Relaxed structures from a DFT study of C on O's site next to Si on Zr's site in ZrO2 (P21/c); on the O site with 4 Zr at a mean 2.21 Å

They can include metastable forms, forms that only their symmetry keeps from distorting, and reference structures, such as a clean host or a free molecule. Many lattices were held, and may come from another functional. Learned potentials proposed many of the starting structures, and made any amorphous part.

A supercell with the defect (1 C, 95 O, 1 Si and 47 Zr atoms, charge -1, net moment 1 μB), relaxed in HSE06:
144
Lattice="-4.2917 -10.4497 -5.2508 4.2917 -10.4497 5.2508 -11.1685 5.2249 5.2802" pbc="T T T"
Zr -3.377 -10.221 -3.722
O -4.941 -9.104 -2.752
O -4.498 -11.788 -2.478
O -4.506 -6.568 -2.5
O -2.616 -14.774 -1.841
O -7.759 -9.524 -1.836
O -2.612 -9.55 -1.833
O -2.71 -4.374 -1.789
Zr -6.064 -10.671 -1.509
Zr -6.075 -5.439 -1.502
Zr -3.817 -13.286 -1.094
Zr -8.98 -8.059 -1.081
Zr -3.803 -8.051 -1.096
O -2.105 -17.404 -0.801
O -7.266 -12.16 -0.782
O -2.102 -12.16 -0.787
O -12.383 -6.93 -0.767
O -2.096 -6.93 -0.805
O -7.287 -6.902 -0.736
O -0.232 -14.413 -0.158
O -0.209 -19.641 -0.121
O -5.378 -14.406 -0.115
O -10.546 -9.176 -0.117
O -5.37 -9.176 -0.136
O -0.227 -9.177 -0.122
O -10.528 -3.964 -0.088
O -5.391 -3.957 -0.095
O -0.222 -3.952 -0.126
O -4.931 -11.722 0.136
O -4.93 -6.496 0.122
O -10.063 -6.499 0.173
O -3.039 -13.97 0.789
O -8.2 -8.763 0.791
O -3.034 -8.735 0.777
O -8.179 -3.561 0.831
O -13.353 -3.5 0.827
O -3.062 -3.501 0.816
Zr -1.351 -18.083 1.096
Zr -6.507 -12.85 1.111
Zr -1.338 -12.84 1.11
Zr -11.655 -7.615 1.109
Zr -6.494 -7.624 1.117
Zr -1.334 -7.598 1.089
Zr -11.64 -2.366 1.13
Zr -6.509 -2.379 1.143
Zr -1.35 -2.389 1.12
Zr -4.241 -15.454 1.539
Zr -9.403 -10.233 1.535
Zr -4.24 -10.219 1.526
Zr 0.905 -10.22 1.527
Zr -4.254 -5.004 1.542
Zr 0.916 -4.99 1.504
Zr -4.253 0.217 1.539
Zr 0.84 -15.505 1.557
Zr -9.379 -5.022 1.589
O -7.697 -11.35 1.837
O -2.535 -11.365 1.841
O -2.53 -6.111 1.824
O -2.537 -16.59 1.852
O -12.829 -6.112 1.867
O -7.698 -0.891 1.856
O -2.543 -0.898 1.859
O -7.751 -6.246 2.008
O -5.797 -14.327 2.518
O -0.704 -14.334 2.505
O -10.965 -9.108 2.515
O -5.799 -9.108 2.453
O -0.641 -9.115 2.487
O -10.939 -3.866 2.536
O -0.648 -3.88 2.504
O -5.808 1.347 2.511
O -5.828 -3.905 2.55
O -5.358 -6.573 2.715
O -0.199 -6.575 2.744
O -5.336 -17.011 2.774
O -10.506 -11.781 2.777
O -5.351 -11.8 2.761
O -0.208 -11.795 2.76
O -10.512 -6.578 2.807
O -10.549 -1.287 2.768
O -5.367 -1.344 2.776
O -3.477 -14.772 3.431
O -8.573 -14.715 3.431
O 1.7 -9.57 3.377
O -3.448 -9.537 3.386
O -3.474 -4.328 3.425
O -8.694 0.912 3.416
O -8.631 -9.526 3.454
O -8.644 -4.384 3.509
Zr -6.918 -15.882 3.747
Zr -12.088 -10.685 3.742
Zr -6.901 -10.688 3.73
Zr -1.791 -10.673 3.737
Zr -1.76 -5.453 3.728
Zr -6.968 -0.215 3.722
Zr -12.088 -0.148 3.74
Zr -6.875 -5.492 3.827
Zr -12.08 -5.443 3.764
Zr 0.485 -8.08 4.133
Zr -9.849 2.438 4.125
Zr -9.809 -13.293 4.164
Zr -4.69 -13.288 4.184
Zr 0.466 -13.277 4.177
Zr -9.861 -8.077 4.155
Zr -4.683 -8.033 4.17
Zr -9.836 -2.821 4.171
Zr -4.683 -2.846 4.179
O -2.895 -6.962 4.442
O -2.979 -12.166 4.492
O 2.166 -12.155 4.495
O -8.131 -12.14 4.498
O -8.137 -1.713 4.475
O -8.017 -7.074 4.806
O -6.074 -9.317 4.984
O -1.064 -9.19 5.122
O -6.284 -3.925 5.163
O -5.58 -6.383 5.27
O -5.788 -11.777 5.403
O -10.966 -11.727 5.409
O -0.649 -11.725 5.403
O -10.938 -6.487 5.408
O -0.593 -6.493 5.383
O -10.934 -1.266 5.401
O -5.804 -1.261 5.394
O -10.965 3.949 5.453
O 1.257 -8.763 6.022
O -3.845 -8.73 6.029
O -3.918 -3.507 6.049
O -9.245 -8.647 6.149
O -9.067 -3.523 6.073
O -9.06 1.72 6.056
Si -7.948 -7.652 6.437
Zr -2.179 -7.598 6.353
Zr -7.345 -2.398 6.381
Zr -5.148 -10.121 6.725
Zr -5.131 -5.057 6.786
O -8.572 -11.292 7.084
O -8.529 -6.259 7.15
O -3.357 -6.106 7.094
O -8.55 -0.896 7.103
C -6.862 -8.714 7.511
O -6.682 -3.855 7.782
O -6.068 -6.359 8.193
Zr -7.736 -5.475 9.032
